1. amorphous HfO2 with 6.7 OH per nm², reaction O-H* + HfCp2Cl2 → O-Hf(C5H5)Cl2* + CpH (HfCp2Cl2 = dichlorobis(cyclopentadienyl)hafnium) at a full inhibitor layer of (dimethylamino)trimethylsilane (bound by SiMe3(NMe2) + H* → SiC3H9* + C2H7N; 2.5 per nm²), less one molecule per cell,, 1.19 nm² cell, gas at 10 Pa: transition-state theory on rev-vdW-DF2//r2SCAN+rVV10 (remark: not checked against measurements; from a constrained structure, not a true saddle; one patch of a glass that a learned potential made; with estimated vibrations) log10 of the forward rate constant from the adsorbed state (s⁻¹) at 250 °C -12.1
2. Si2N2O glass, reaction Si-O + H2 → Si-H + H-O of one molecule with one Si-O bond, at one 1.6 Å bond picked as typical, with the attacked Si bonded to 3 O and 1 N, and the leaving O to 2 Si at an angle of 145° to the bond: PBE0-D3(BJ) on r2SCAN+rVV10 geometries (remark: the same calculation in r2SCAN+rVV10 missed its lab check on reaction energies; a learned potential made the glass; the attacked bond doesn't fully break) energy of reaction from the separated gas molecule and glass, negative when energetically favored 2.02 eV
3. reaction 3 Mo(N(CH3)2)4(g) + SiCl4(g) → Mo3Si(s) + 12 CH3NCH2(g) + 4 H2(g) + 4 HCl(g): RPBE//rev-vdW-DF2 (remark: this method missed its lab check, putting depositions too far uphill) electronic energy change of the reaction, ΔE 8.53 eV, thermodynamic driving force as ΔG of reaction at 200 °C, each gas at 1 bar -4.79 eV, thermodynamic driving force as ΔG of reaction at 300 °C, each gas at 1 bar -7.14 eV, thermodynamic driving force as ΔG of reaction at 400 °C, each gas at 1 bar -9.51 eV
4. clean (111) surface of copper, reaction Cu(hfac)2 → Cu(hfac)* + hfac* (Cu(hfac)2 = bis(hexafluoroacetylacetonato)copper), 1.48 nm² cell, gas at 10 Pa: transition-state theory on r2SCAN+rVV10 (remark: this method missed its lab check on sticking probabilities; a lower, reacted state exists) log10 kr (reverse reaction, kr in s⁻¹) at 250 °C 9.8
5. gaseous AlCl3(NMe3), name: trichloro(trimethylamine)aluminium: binary-encounter-Bethe (BEB) theory on Hartree-Fock orbitals with an ωB97M-V threshold (remark: not checked against measurements) total electron ionization cross section at 100 eV 20.6 Å², total electron ionization cross section at 200 eV 16.1 Å², total electron ionization cross section at 500 eV 9.36 Å², total electron ionization cross section at 1000 eV 5.64 Å²
6. gas-phase reaction Si(OCH3)3(CH2CH2CH3) + Si(O)(OSiH3)3 → Si(OCH3)3(CH2CH2CH2) + Si(OH)(OSiH3)3, second reactant: a molecular model of a non-bridging oxygen, which is an Si-O radical; surface modeled: silica: ωB97X-D3(BJ) reacting C-H bond length in reactant 1 1.10 angstrom, MBO of the reacting C–H bond in reactant 1 0.97, Hirshfeld partial charge on C at the reaction center of the first reactant -0.12 e
7. the reaction AlH(Cp)* → Al(Cp)* + H* on Al/Ir-terminated IrAl(110): optB88-vdW//rev-vdW-DF2 (remark: the same calculation in rev-vdW-DF2 missed its lab check; DFT didn't follow the whole path) activation barrier relative to the adsorbed reactant 0.65 eV
8. gallium antimonide (GaSb) [F-43m], intrinsic-type stacking fault on the (111) plane, with 2×10²⁰ free electrons per cm³: LDA on r2SCAN geometries (remark: not checked against measurements) fault energy per unit area 48.1 mJ/m²
9. amorphous phase of In-Ga-Zn-O with 4:1:1 cation stoichiometry, In atom (bonded to 6 O; 3.73 Å from the defect) at an O vacancy holding one H (charge -1; as H on metal; the missing O was bonded to 2 In and 1 Ga; nearest metals In at 1.7 Å, In at 1.8 Å, In at 2.1 Å, In at 3.0 Å and In at 3.6 Å): DFT (r2SCAN) (remark: such values missed their lab check, which had only other elements; a learned potential made the glass; it may ionize in a larger cell; metals trap two of the electrons, and in HSE06 such forms are almost never as stable as charge +1) ¹¹⁵In quadrupolar coupling constant C_Q -134 MHz, EFG asymmetry parameter η 0.69
10. first intermediate in the aqueous cleavage of the Si-O bond of Si(NH2)2(OH)-OSiH3 (a cluster model of silicon oxynitride) by HF, 3 further explicit waters, etchant at 1 mol/L, associative path; at this point: adduct: ωB97M-V/SMD//B3LYP-D4 Wiberg bond order between the central Si and the leaving O 0.65, IAO charge on the central Si atom 1.81 e, IAO atomic charge on the departing O atom -1.03 e
11. W [Im-3m], in tension along [210], other stresses relaxed: DFT (r2SCAN) smallest tungsten–tungsten separation at maximum stress between atoms that were neighbours at zero strain 2.69 angstrom, largest separation of initially neighboring tungsten atoms at the highest stress reached 3.49 angstrom
12. O_i defect in amorphous In-Ga-Zn oxide, cation ratio In:Ga:Zn = 5:1:6, at a site where it rests at charge 0 as a peroxide ion, with O bonded to In at 2.17 Å, Zn at 2.21 Å, In at 2.55 Å, and O bonded to In at 2.13 Å, In at 2.38 Å, In at 2.41 Å: DFT (r2SCAN) (remark: a learned potential made the glass; not checked against measurements, and a related check on crystals missed; a single hole may be bound too weakly; one site in one model; in a larger cell the conduction band may take its electrons) (1-/2-) charge transition level below the CBM 0.36 eV, (1-/2-) charge transition level above the VBM 0.61 eV
13. low-density a-InGaZnO4 (ρ = 5.53 g/cm³), In atom (bonded to 5 O; 3.48 Å from the defect) at interstitial H (charge +1; as a hydroxyl; nearest metals In at 2.5 Å, Zn at 2.6 Å, In at 2.6 Å, Zn at 2.7 Å and Ga at 2.9 Å): HSE06 on r2SCAN geometries (remark: such values missed their lab check, which had only other elements; a learned potential made the glass; includes a lasting rearrangement of the glass) ¹¹⁵In quadrupolar coupling constant C_Q 170 MHz
14. formation of MoF* and HF* from MoF2* and H* on the (001) facet of β-Mo2N terminated by both molybdenum and nitrogen: r2SCAN+rVV10//rev-vdW-DF2 (remark: the same calculation in rev-vdW-DF2 missed its lab check) transition-state energy relative to the separately adsorbed reactants 2.03 eV
15. BN [P6_3mc], (0001) extrinsic stacking fault: LDA on r2SCAN geometries change in electron potential energy across the fault in the direction of the cation face -0.113 eV
16. amorphous phase of In-Ga-Zn-O with 1:1:4 cation stoichiometry, Ga atom (bonded to 4 O; 3.06 Å from the defect) at interstitial H (charge +1; as a hydroxyl; nearest metals Ga at 2.5 Å, Zn at 2.5 Å, Zn at 2.5 Å, Zn at 2.6 Å and Zn at 2.9 Å): HSE06 on r2SCAN geometries (remark: such values missed their lab check; a learned potential made the glass) ⁷¹Ga QCC (C_Q) -14.6 MHz